* rhombohedral CsGeBr₃ (#160), substitutional Bi on the Ge site, on 1 of 7 sublattice sites: DFT (LDA) (remark: doubtful: it includes the strain energy of another functional's geometry) energy of substitution 0.73 eV
* Ga3AsSb2 (P3m1), Cd substituting for Ga (next to 1 As and 3 Sb), 1 in 12: revPBE (remark: doubtful: it includes the strain energy of another functional's geometry) energy of substitution 0.82 eV
* HfZrGe₂O₈ (#119), substitutional Sb on the Ge site (site 1 of 2), on 1 of 6 sublattice sites: DFT-PBEsol (remark: doubtful) energy of substitution 3.62 eV
* TiVSiGe (Pmm2), Ta substituting for Ti (next to 4 Ge, 2 Si and 6 Ti), 1 in 8: DFT-r2SCAN energy of substitution 0.61 eV
* AgCuAl₂ (#99), substitutional Au on the Ag site, on 1 of 8 sublattice sites: DFT-PBE (remark: doubtful: it includes the strain energy of another functional's geometry) energy of substitution -0.51 eV
* WSeTe (P-6m2), Bi substituting for Se, 1 in 8: PET-OMAD-S+D3(BJ) (machine-learned potential) energy of substitution 1.76 eV
* SnZrGe₂Si₂N₈ (#6), substitutional Sb on the Ge site (site 1 of 2), on 1 of 6 sublattice sites: r2SCAN+D3(BJ) (remark: doubtful: it includes the strain energy of another functional's geometry) energy of substitution 3.12 eV
* YB2C2 (C2/m), Cl substituting for B, 1 in 12: DFT-PBE energy of substitution 5.23 eV
* BaN2 (C2/c), Se substituting for N, 1 in 16: DFT-r2SCAN energy of substitution 0.46 eV
* rock-salt AlAs (#225), substitutional Si on the Al site, on 1 of 16 sublattice sites: DFT (LDA) (remark: doubtful: it includes the strain energy of another functional's geometry) energy of substitution 0.79 eV
* AgSn₂ (#225), substitutional In on the Sn site, on 1 of 16 sublattice sites: PBE+rVV10L energy of substitution -0.02 eV
* NbSnS₃Se (#8), substitutional N on the S site (site 5 of 6), on 1 of 18 sublattice sites: r2SCAN+D3(BJ) energy of substitution 1.34 eV
* Nb₂W₃C₂N₃ (#187), substitutional O on the C site, on 1 of 8 sublattice sites: DFT-PBE energy of substitution -0.88 eV
* GaAlNAs (#160), substitutional Sn on the Al site, on 1 of 7 sublattice sites: DFT-r2SCAN (remark: doubtful: it includes the strain energy of another functional's geometry) energy of substitution 0.72 eV
* Hf₄Se₃Te₅ (#156), substitutional I on the Te site (site 1 of 5), on 1 of 15 sublattice sites: MACE-MPA-0 (machine-learned potential) (remark: doubtful: it includes the strain energy of another functional's geometry) energy of substitution -0.25 eV
* ScAlO3 (R32), Zn substituting for Al, 1 in 8: SevenNet-l3i5+D3(BJ) (machine-learned potential) energy of substitution 4.58 eV